Computed values

We ran HSE06 on N<sub>6</sub>P<sub>2</sub>SnTi in Imm2 and found that its calculated E<sub>g</sub> is 2.11 eV. We ran PBE on a (100)-oriented Cu<sub>2</sub>Ge<sub>2</sub>Y surface in I4/mmm (6.0 Å slab) (remark: doubtful: it includes the strain energy of another functional's geometry) and found that its surface energy is 1.35 J/m². We ran optB88-vdW on Te-site Br (site 2 of 3) in Pt<sub>4</sub>STe<sub>7</sub> in P3 (1 out of 21) and found that its near-Fermi-level density of states (DOS, window half-width ≈ 0.4 eV) is 0.390 states/eV per atom. When a (001) film of LaTe (≈10 Å thick, La → Ce substitution at the outermost La sites) is calculated with PBE, the near-Fermi-level density of states (DOS, window half-width ≈ 0.2 eV) is 2.934 states/eV per atom, the degree of spin polarisation around E<sub>F</sub> is 81.14 % and the largest local magnetic moment (spin contribution) is 1.122 μB. When a (11-20)-oriented Al<sub>4</sub>CuPt surface in R-3m (6.2 Å slab) is calculated with optB88-vdW (remark: doubtful), the near-Fermi-level density of states (DOS, window half-width ≈ 0.2 eV) is 0.415 states/eV per atom. We ran PBE on a neutral As vacancy in CuAu-ordered AlAs<sub>2</sub>In in P-4m2 ((001)-oriented, in-plane biaxial strain of +2%, supercell size 32 atoms) and found that its average displacement of first-nearest-neighbor atoms away from the defect site is -0.067 angstrom and its largest atomic shift in the host crystal is 0.554 angstrom. We ran GLLB-SC on B3 AlP and found that its orientationally averaged effective hole mass (harmonic average) is 0.392 m_e. When a (100) film of CoCu4 (about 7 Å thick ({211} on the underlying cubic axes), with Al for the outermost Cu) is calculated with PBEsol, the net magnetization is 0.22 μ_B/atom. We ran PBE on rock-salt SrO in Fm-3m and found that its calculated E<sub>g</sub> is 3.36 eV. In the lab, it shows a band gap of 5.8 eV. We ran WC on a (110)-oriented CsF<sub>2</sub>K surface in P4/mmm (11.4 Å slab) (remark: doubtful: it includes the strain energy of another functional's geometry) and found that its surface energy is 0.08 J/m². When a (11-20)-oriented Mg<sub>2</sub>O<sub>3</sub>Zn surface in P-3m1 (7.5 Å slab) is calculated with HSE06, the ionization potential (IP) is 5.46 eV. When Bi substituting for Ge in PbSiGe2 in P-4m2 (1 in 16) is calculated with PBEsol, the near-Fermi-level density of states (DOS, window half-width ≈ 0.4 eV) is 0.180 states/eV per atom.